formula; symmetry; case; theory; remark; result
Mg5Ge; R32; -; SCAN; doubtful; density of states within about 0.4 eV of the Fermi level 0.449 states/eV per atom
tetragonal InAlLi₂Te₄; I-4; -; PBEsol; -; "longitudinal speed of sound in a polycrystal 3.106 km/s; transverse speed of sound in a polycrystal 1.581 km/s; elastic Debye temperature 167.9 K"
rhombohedral Al₂CS; R-3m; (11-20) slab, film 6.4 angstroms in thickness; PBE; -; surface energy 1.40 J/m²
tetragonal SbSe₃; P4/mmm; (100) slab, film 5.8 angstroms in thickness; r²SCAN; doubtful: it includes the strain energy of another functional's geometry; surface energy 0.03 J/m²